DFT results

We ran r²SCAN on ruthenium substituting for rhodium in Sc4RhNi2Zn (space group R-3m) (1 out of 4) and found that its density of states N(E) averaged over approximately EF ± 0.4 eV is 0.598 states/eV per atom.